DFT results

Within GFN1-xTB (tight binding), W2S3Se in P2/m (remark: doubtful: it relaxed to a cell whose proportions differ from the given one's by over 8%) is found to have an energy relative to the Pmm2 ordering of 3.839 meV atom⁻¹.

InGaAsSb in I-4m2 was studied in PET-OMAD-S (machine-learned potential), where its energy relative to the Pmm2 ordering equals 4.233 meV atom⁻¹.

Within GFN1-xTB (tight binding), Ga3AlP2As2 in Fmm2 is found to have an energy relative to the Pmm2 ordering of -7.770 meV atom⁻¹.

Within PET-MAD-S 1.6 (machine-learned potential), Ba2HfTiO6 in P4/mmm (remark: doubtful: the cells may differ in a second way, such as a distortion that only some of them made, so their differences needn't come from the stated change) is found to have an energy relative to the Pmm2 ordering of 4.782 meV atom⁻¹.

Sn3GeO8 in Immm was studied in rigid-ion Morse (force field), where its energy relative to the Pmm2 ordering equals -4.738 meV atom⁻¹.

W3MoSe8 in P6_3/mmc was studied in PBE+D3(BJ), where its energy relative to the Pmm2 ordering equals -0.413 meV atom⁻¹.

Al4PAs2Sb in Pm was studied in PET-MAD-S 1.6+D3(BJ) (machine-learned potential), where its energy relative to the Pmm2 ordering equals 5.305 meV atom⁻¹.

Nb4CN3 in Pmn2_1 was studied in r2SCAN (remark: doubtful: it includes the strain energy of another functional's geometry), where its energy relative to the Pmm2 ordering equals 0.207 meV atom⁻¹.

In3AlP2As2 in Pmm2 (Pm order) was studied in PBEsol, where its energy relative to the Pmm2 ordering equals -2.168 meV atom⁻¹.

InAl3P2As2 in Fmm2 was studied in PBEsol+D3(BJ) (remark: doubtful: it includes the strain energy of another functional's geometry), where its energy relative to the Pmm2 ordering equals -6.449 meV atom⁻¹.

MgHg2ZnSe4 in I-42m was studied in LAK (remark: doubtful: it includes the strain energy of another functional's geometry), where its energy relative to the Pmm2 ordering equals 1.408 meV atom⁻¹.

Within PBEsol, Pb2ZrGeO6 in I4mm (Amm2 order with 100% unlike pairs) (remark: doubtful: it includes the strain energy of another functional's geometry) is found to have an energy relative to the Pmm2 ordering of -31.94 meV atom⁻¹.